First-principles data

Formula & System & Theory & Remark & Result \\
\hline
polar orthorhombic (Pca21) ZrO$_2$ with La on 6.25% of the cation sites and compensating vacancies on 1.56% of the O sites & one Zr$_{30}$La$_2$O$_{63}$ quasi-random supercell as a single-domain (111) film, equibiaxial strain of -1%, Voigt axes set with 1 on the long axis and 3 on the polarization vector counted from the fluorite structure & PBEsol & not checked against measurements & piezoelectric constant d33,f of a clamped film (along its normal) -4.56 pm/V \\
polar orthorhombic (Pca21) ZrO$_2$ with Mg on 3.12% of the cation sites and compensating vacancies on 1.56% of the O sites & one Zr$_{31}$MgO$_{63}$ quasi-random supercell as a single-domain (001) film, equibiaxial strain of +1%, Voigt axes set with 1 on the long axis and 3 on the polarization vector counted from the fluorite structure & r²SCAN+rVV10 & not checked against measurements & piezoelectric constant d33,f of a clamped film (along its normal) -5.05 pm/V \\
polar orthorhombic (Pca21) HfO2 & (111) film at +2% biaxial strain, single domain, axis 1 the long one and 3 along the polarization as counted from fluorite & LDA & not checked against measurements & piezoelectric constant d33,f of a clamped film (along its normal) -0.60 pm/V \\
wurtzite ZnO with Ca on 25% of the cation sites & (0001) film at 0% biaxial strain, one quasi-random Zn36Ca12O48 cell, single domain & LDA & the same calculation in r2SCAN+rVV10 missed its lab check & piezoelectric constant d33,f of a clamped film (along its normal) 12.85 pm/V \\
polar orthorhombic (Pca21) HfO2 with Er on 6.25% of the cation sites and compensating vacancies on 1.56% of the O sites & (001) film at 0% biaxial strain, one quasi-random Hf30Er2O63 cell, single domain, axis 1 the long one and 3 along the polarization as counted from fluorite & PBEsol & not checked against measurements & piezoelectric constant d33,f of a clamped film (along its normal) -3.30 pm/V \\
polar orthorhombic (Pca21) HfO$_2$ with Sr on 3.12% of the cation sites and compensating vacancies on 1.56% of the O sites & one Hf$_{31}$SrO$_{63}$ quasi-random supercell as a single-domain (111) film, equibiaxial strain of -2%, Voigt axes set with 1 on the long axis and 3 on the polarization vector counted from the fluorite structure & r²SCAN+rVV10 & not checked against measurements & piezoelectric constant d33,f of a clamped film (along its normal) -3.32 pm/V \\
polar orthorhombic (Pca21) HfO2 with Ca on 3.12% of the cation sites and compensating vacancies on 1.56% of the O sites & (111) film at +2% biaxial strain, one quasi-random Hf31CaO63 cell, single domain, axis 1 the long one and 3 along the polarization as counted from fluorite & LDA & not checked against measurements & piezoelectric constant d33,f of a clamped film (along its normal) 0.57 pm/V \\
wurtzite-type Al$_{0.75}$Sc$_{0.25}$N containing Si at 6.25% of cation sites and charge-balancing cation vacancies at 2.08% of cation sites & (0001) layer biaxially strained by -3%, one quasi-random Al$_{32}$Sc$_{12}$Si$_3$N$_{48}$ structure, one polar domain & r2SCAN & the same calculation in r2SCAN+rVV10 missed its lab check & piezoelectric constant d33,f of a clamped film (along its normal) 4.28 pm/V \\
Sc-substituted wurtzite GaN (41.7% cation-site substitution) & (0001) layer biaxially strained by -2%, one quasi-random Ga$_{28}$Sc$_{20}$N$_{48}$ structure, one polar domain & r²SCAN+rVV10 & this method missed its lab check & piezoelectric constant d33,f of a clamped film (along its normal) 4.82 pm/V \\
Ti-alloyed polar Pca2₁ HfO$_2$ with Ti on 6.25% of cation sites & one Hf$_{30}$Ti$_2$O$_{64}$ quasi-random supercell as a single-domain (001) film, equibiaxial strain of -2%, Voigt axes set with 1 on the long axis and 3 on the polarization vector counted from the fluorite structure & r²SCAN+rVV10 & not checked against measurements & piezoelectric constant d33,f of a clamped film (along its normal) -1.75 pm/V \\
polar orthorhombic (Pca21) ZrO$_2$ with Ca on 3.12% of the cation sites and compensating vacancies on 1.56% of the O sites & one Zr$_{31}$CaO$_{63}$ quasi-random supercell as a single-domain (001) film, equibiaxial strain of +2%, Voigt axes set with 1 on the long axis and 3 on the polarization vector counted from the fluorite structure & LDA & not checked against measurements & piezoelectric constant d33,f of a clamped film (along its normal) -6.42 pm/V \\
Mg/Ta co-substituted wurtzite AlN with cation-site fractions of 33.3% Mg and 16.7% Ta & zero pressure, one Al$_{24}$Mg$_{16}$Ta$_8$N$_{48}$ SQS, single-domain state & HSE06 & the same calculation in r2SCAN+rVV10 missed its lab check; functionals disagree widely & piezoelectric constant d33,f of a clamped film (along c) 21.16 pm/V \\
polar orthorhombic (Pca21) HfO2 with Nd on 6.25% of the cation sites and compensating vacancies on 1.56% of the O sites & (111) film at +2% biaxial strain, one quasi-random Hf30Nd2O63 cell, single domain, axis 1 the long one and 3 along the polarization as counted from fluorite & r2SCAN & not checked against measurements & piezoelectric constant d33,f of a clamped film (along its normal) -1.54 pm/V \\
Ca-substituted wurtzite ZnO (8.33% cation-site substitution) & (0001) layer biaxially strained by +3%, one quasi-random Zn$_{44}$Ca$_4$O$_{48}$ structure, one polar domain & r2SCAN & the same calculation in r2SCAN+rVV10 missed its lab check & piezoelectric constant d33,f of a clamped film (along its normal) 13.85 pm/V \\
In-substituted wurtzite AlN (8.33% cation-site substitution) & (0001) layer biaxially strained by 0%, one quasi-random Al$_{44}$In$_4$N$_{48}$ structure, one polar domain & PBEsol & the same calculation in r2SCAN+rVV10 missed its lab check & piezoelectric constant d33,f of a clamped film (along its normal) 4.32 pm/V \\
wurtzite GaN with In on 16.7% of the cation sites & (0001) film at -3% biaxial strain, one quasi-random Ga40In8N48 cell, single domain & LDA & the same calculation in r2SCAN+rVV10 missed its lab check & piezoelectric constant d33,f of a clamped film (along its normal) 1.34 pm/V \\
polar orthorhombic (Pca21) Hf0.5Zr0.5O2 with Sr on 3.12% of the cation sites and compensating vacancies on 1.56% of the O sites & (001) film at -1% biaxial strain, one quasi-random Zr16Hf15SrO63 cell, single domain, axis 1 the long one and 3 along the polarization as counted from fluorite & r2SCAN & not checked against measurements & piezoelectric constant d33,f of a clamped film (along its normal) -2.65 pm/V \\
polar orthorhombic (Pca21) ZrO2 with Ti on 6.25% of the cation sites & (001) film at +2% biaxial strain, one quasi-random Zr30Ti2O64 cell, single domain, axis 1 the long one and 3 along the polarization as counted from fluorite & PBEsol & not checked against measurements & piezoelectric constant d33,f of a clamped film (along its normal) -6.63 pm/V \\
wurtzite AlN with Mg on 16.7% of the cation sites and Zr on 16.7% of the cation sites & (0001) film at -3% biaxial strain, one quasi-random Al32Mg8Zr8N48 cell, single domain & r2SCAN & the same calculation in r2SCAN+rVV10 missed its lab check & piezoelectric constant d33,f of a clamped film (along its normal) 4.90 pm/V \\
Ce-alloyed polar Pca2₁ HfO$_2$ with Ce on 6.25% of cation sites & one Hf$_{30}$Ce$_2$O$_{64}$ quasi-random supercell as a single-domain (111) film, equibiaxial strain of +1%, Voigt axes set with 1 on the long axis and 3 on the polarization vector counted from the fluorite structure & LDA & not checked against measurements & piezoelectric constant d33,f of a clamped film (along its normal) -1.41 pm/V \\
Ga-substituted wurtzite Al$_{0.75}$Sc$_{0.25}$N (8.33% cation-site substitution) & (0001) layer biaxially strained by +1%, one quasi-random Al$_{32}$Sc$_{12}$Ga$_4$N$_{48}$ structure, one polar domain & r2SCAN & the same calculation in r2SCAN+rVV10 missed its lab check & piezoelectric constant d33,f of a clamped film (along its normal) 10.06 pm/V \\
Mg/Zr co-substituted wurtzite AlN with cation-site fractions of 8.33% Mg and 8.33% Zr & (0001) layer biaxially strained by +2%, one quasi-random Al$_{40}$Mg$_4$Zr$_4$N$_{48}$ structure, one polar domain & r2SCAN & the same calculation in r2SCAN+rVV10 missed its lab check & piezoelectric constant d33,f of a clamped film (along its normal) 9.53 pm/V \\
polar orthorhombic (Pca21) Hf$_{0.5}$Zr$_{0.5}$O$_2$ & one Hf$_{16}$Zr$_{16}$O$_{64}$ quasi-random supercell as a single-domain (001) film, equibiaxial strain of -3%, Voigt axes set with 1 on the long axis and 3 on the polarization vector counted from the fluorite structure & r²SCAN+rVV10 & not checked against measurements; functionals disagree widely & piezoelectric constant d33,f of a clamped film (along its normal) -1.26 pm/V \\
Lu-substituted wurtzite GaN (16.7% cation-site substitution) & (0001) layer biaxially strained by -1%, one quasi-random Ga$_{40}$Lu$_8$N$_{48}$ structure, one polar domain & r2SCAN & the same calculation in r2SCAN+rVV10 missed its lab check & piezoelectric constant d33,f of a clamped film (along its normal) 3.07 pm/V \\
B-substituted wurtzite AlN (16.7% cation-site substitution) & (0001) layer biaxially strained by 0%, one quasi-random Al$_{40}$B$_8$N$_{48}$ structure, one polar domain & r2SCAN & the same calculation in r2SCAN+rVV10 missed its lab check & piezoelectric constant d33,f of a clamped film (along its normal) 2.76 pm/V \\
wurtzite Al0.67Sc0.33N with La on 8.33% of the cation sites & (0001) film at -3% biaxial strain, one quasi-random Al28Sc16La4N48 cell, single domain & r2SCAN & the same calculation in r2SCAN+rVV10 missed its lab check & piezoelectric constant d33,f of a clamped film (along its normal) 6.30 pm/V \\
Lu-substituted wurtzite AlN (16.7% cation-site substitution) & (0001) layer biaxially strained by +2%, one quasi-random Al$_{40}$Lu$_8$N$_{48}$ structure, one polar domain & r2SCAN & the same calculation in r2SCAN+rVV10 missed its lab check & piezoelectric constant d33,f of a clamped film (along its normal) 9.10 pm/V \\
polar orthorhombic (Pca21) Hf$_{0.5}$Zr$_{0.5}$O$_2$ with Y on 6.25% of the cation sites and compensating vacancies on 1.56% of the O sites & one Hf$_{15}$Zr$_{15}$Y$_2$O$_{63}$ quasi-random supercell as a single-domain (111) film, equibiaxial strain of -2%, Voigt axes set with 1 on the long axis and 3 on the polarization vector counted from the fluorite structure & r2SCAN & not checked against measurements & piezoelectric constant d33,f of a clamped film (along its normal) -3.57 pm/V \\
polar orthorhombic (Pca21) HfO$_2$ with Ca on 6.25% of the cation sites and compensating vacancies on 3.12% of the O sites & one Hf$_{30}$Ca$_2$O$_{62}$ quasi-random supercell as a single-domain (111) film, equibiaxial strain of 0%, Voigt axes set with 1 on the long axis and 3 on the polarization vector counted from the fluorite structure & PBEsol & not checked against measurements & piezoelectric constant d33,f of a clamped film (along its normal) -1.70 pm/V \\
Ce-alloyed polar Pca2₁ ZrO$_2$ with Ce on 12.5% of cation sites & one Zr$_{28}$Ce$_4$O$_{64}$ quasi-random supercell as a single-domain (001) film, equibiaxial strain of +2%, Voigt axes set with 1 on the long axis and 3 on the polarization vector counted from the fluorite structure & r2SCAN & not checked against measurements & piezoelectric constant d33,f of a clamped film (along its normal) -7.16 pm/V \\
Ce-alloyed polar Pca2₁ Hf$_{0.5}$Zr$_{0.5}$O$_2$ with Ce on 6.25% of cation sites & one Hf$_{15}$Zr$_{15}$Ce$_2$O$_{64}$ quasi-random supercell as a single-domain (111) film, equibiaxial strain of +2%, Voigt axes set with 1 on the long axis and 3 on the polarization vector counted from the fluorite structure & r2SCAN & not checked against measurements & piezoelectric constant d33,f of a clamped film (along its normal) -2.00 pm/V \\
La-substituted wurtzite GaN (33.3% cation-site substitution) & (0001) layer biaxially strained by +2%, one quasi-random Ga$_{32}$La$_{16}$N$_{48}$ structure, one polar domain & PBEsol & the same calculation in r2SCAN+rVV10 missed its lab check; functionals disagree widely & piezoelectric constant d33,f of a clamped film (along its normal) 11.41 pm/V \\